- N<sub>8</sub>NbTi<sub>7</sub> (Fm-3m), dilute substitutional oxygen on the nitrogen site: DFT-r2SCAN (remark: with a chemical potential of -2.2 eV for the replaced atom) heat of solution from its element -3.90 eV
- DyGa<sub>3</sub>Ni<sub>2</sub> (P6/mmm), dilute solid solution of tin: DFT-r2SCAN (remark: it replaces Ga; with a chemical potential of -0.51 eV for the replaced atom) heat of solution from its element 0.07 eV
- dhcp lanthanum metal (P6<sub>3</sub>/mmc), dilute solid solution of aluminum: DFT-r2SCAN (remark: it replaces La) heat of solution from its element -0.69 eV, heat of solution at saturation 0.35 eV, change of volume -33.9 Å³ per solute atom
- LaIrSi (P213), dilute As solute: DFT-r2SCAN (remark: it replaces Si; with a chemical potential of -1.7 eV for the replaced atom) heat of solution from its element -1.93 eV
- PtSc<sub>3</sub>Si<sub>3</sub> (Pnma), dilute solid solution of molybdenum: DFT-r2SCAN (remark: it replaces Sc; with a chemical potential of -1.75 eV for the replaced atom) heat of solution from its element -0.18 eV
- trinickel boride (Ni<sub>3</sub>B) (Pnma), dilute solid solution of iridium: DFT-r2SCAN (remark: it replaces Ni; with a chemical potential of -0.1 eV for the replaced atom) heat of solution from its element 0.12 eV
- theta-tantalum(III) nitride (P-6m2), dilute solid solution of copper: DFT-r2SCAN (remark: it replaces Ta; with a chemical potential of -1.59 eV for the replaced atom) heat of solution from its element 2.68 eV
- Nb2B3 (Cmcm), dilute Si solute: DFT-r2SCAN (remark: it replaces B; with a chemical potential of -0.56 eV for the replaced atom) heat of solution from its element 1.20 eV
- GeSi<sub>7</sub>Ti<sub>8</sub> (P-1), dilute solid solution of yttrium: DFT-r2SCAN (remark: it replaces Ti; with a chemical potential of -1.33 eV for the replaced atom) heat of solution from its element -0.23 eV
- 1T-platinum ditelluride, dilute solid solution of tin: r²SCAN+rVV10 (remark: it replaces Te; with a chemical potential of -0.48 eV for the replaced atom) heat of solution from its element -0.61 eV
- Al<sub>3</sub>C<sub>5</sub>Hf<sub>3</sub> (P6<sub>3</sub>/mmc), dilute solid solution of copper: DFT-r2SCAN (remark: it replaces Al; with a chemical potential of -0.42 eV for the replaced atom) heat of solution from its element 1.13 eV
- β-ZrSi (Cmcm), dilute Sb solute: DFT-r2SCAN (remark: it replaces Si; with a chemical potential of -1.24 eV for the replaced atom) heat of solution from its element 0.50 eV